HSE06 run on Si dangling bond with N, N, O back bonds plus an extra CH3, near the interface of Si4O5N2 and Si(001), 1.9 Å into the amorphous Si4O5N2 from interface 1 (remark: one site in one model; the site was built around H, so may be tight; a lower structure may be missing; not checked against measurements) finished: binding energy (positive if bound) relative to a free CH3 radical (charge 0 before and after) = 3.63 eV, binding energy (positive if bound) relative to a free CH3 radical (Fermi level at the VBM of Si) = 2.50 eV, binding energy (positive if bound) relative to a free CH3 radical (Fermi level at mid-gap of Si) = 3.06 eV, binding energy (positive if bound) relative to a free CH3 radical (Fermi level at the CBM of Si) = 3.63 eV
HSE06 run on SiO2 on a Si(001) substrate (model #3), Si dangling bond (backed by three Si, a centre of the Pb family) with added CH3 near the interface, 0.9 Å into the Si from interface 1 (remark: one site in one model; the site was built around H, so may be tight; a lower structure may be missing; its depth differs with its charge; not checked against measurements) finished: binding energy (positive if bound) relative to a free CH3 radical (charge 0 before and after) = 2.94 eV, binding energy (positive if bound) relative to a free CH3 radical (Fermi level at the VBM of Si) = 2.94 eV, binding energy (positive if bound) relative to a free CH3 radical (Fermi level at mid-gap of Si) = 2.94 eV, binding energy (positive if bound) relative to a free CH3 radical (Fermi level at the CBM of Si) = 2.66 eV